According to r2SCAN+rVV10, C10H10Br2Cl6N2Sn in P21/c has a m$_{h}$* along b of 8.6 m₀, a hole band mass in a direction inclined at 4° to [001] of 14 m₀ and an effective hole mass along a direction tilted 4° from the normal to the b–c plane of 16 m₀.